NbP (niobium monophosphide) (space group No. 109), freestanding 0.67-nm-thick (100)-oriented thin film, 4 atomic layers thick, top surface covered by an ordered chlorine overlayer at 2.6 atoms nm⁻², T = 300 K, current ∥ [001]
functional: PBEsol + non-self-consistent spin-orbit coupling on rescaled r²SCAN geometries
remark: not checked against measurements
ballistic conductance per width (Fermi level shifted by -0.2 eV): 1.00 G₀/nm
ballistic conductance per width (Fermi level shifted by -0.1 eV): 1.68 G₀/nm
ballistic conductance per width (Fermi level shifted by +0.1 eV): 1.93 G₀/nm
ballistic conductance per width (Fermi level shifted by +0.2 eV): 1.69 G₀/nm